We ran r2SCAN+rVV10 on Se₂S (#5) and found that its elastic constant (C11) is 22.2 GPa, its elastic constant (C12) is 6.9 GPa, its elastic constant (C13) is 18.7 GPa, its elastic constant (C22) is 19.2 GPa, its elastic constant (C23) is 18.4 GPa and its elastic constant (C33) is 96.7 GPa. We ran r2SCAN+rVV10 on Li₄Ba₃Sb₄ (#71) and found that its elastic constant (C44) is 19.0 GPa, its elastic constant (C55) is 29.3 GPa and its elastic constant (C66) is 35.9 GPa.